DFT results

| Formula | System | Theory | Remark | Result |
|---|---|---|---|---|
| clean (010) face of orthorhombic NiSi (Pnma, shortest axis b) | Se atom (bonded to Si and 2 Ni of the surface) of reacted H2Se (split into Se (on Ni and Si) and 2 × H (on Si)), coverage 0.89 per nm² | PBEsol ΔSCF on r2SCAN+rVV10 geometries | not checked against measurements; the thin slab distorts; the surface is metastable, as it has a lower form; other products may be lower | selenium 3d5/2 core-electron binding energy shift (ΔCEBE) from Se bonded to 2 H in gaseous H2Se, after addition of the work function of the surface without adsorbate -3.85 eV |
| clean Si(100)-p(2×2) with buckled dimers | Se atom (in HSe; bonded to H, and to Si of the surface) of reacted H2Se (split into HSe (on Si) and H (on Si)), coverage 0.85 per nm² | HSE06 ΔSCF on r2SCAN+rVV10 geometries | not checked against measurements; other products may be lower | XPS chemical shift of Se 3d5/2 vs. Se bonded to 2 H in H2Se(g) -2.94 eV |